SrZnGa3 [I-4m2] by DFT-r2SCAN => bare conduction-electron plasma energy Ep 5.04 eV, lowest principal unscreened plasma frequency 3.69 eV, first (lowest) plasmon energy 12.86 eV, αs (opaque sample) 41 %, visible transmittance T_vis at a film thickness of 10 nm 15 %, width of the hyperbolic frequency range 0.00 eV
rhombohedral intermetallic Mg4Pt2Zn [R-3m] by DFT-r2SCAN => bare conduction-electron plasma energy Ep 5.41 eV, lowest principal unscreened plasma frequency 4.14 eV, first (lowest) plasmon energy 12.71 eV, plasmonic quality factor −ε1/ε2 at 633 nm 1.0, αs (opaque sample) 29 %, visible transmittance T_vis at a film thickness of 10 nm 29 %
tetragonal intermetallic BaSr2In2 [P4/mbm] by DFT-r2SCAN => bare conduction-electron plasma energy Ep 2.80 eV, lowest principal unscreened plasma frequency 2.16 eV, first (lowest) plasmon energy 3.30 eV, energy width of the transparent range above the plasmon 0.00 eV, plasmonic quality factor −ε1/ε2 at 633 nm 1.1, αs (opaque sample) 39 %
rhombohedral C5O3Ti8 [R-3m] by DFT-r2SCAN => bare conduction-electron plasma energy Ep 4.33 eV, lowest principal unscreened plasma frequency 3.48 eV, first (lowest) plasmon energy 11.22 eV, plasmonic quality factor −ε1/ε2 at 633 nm 0.12, αs (opaque sample) 45 %, visible transmittance T_vis at a film thickness of 10 nm 46 %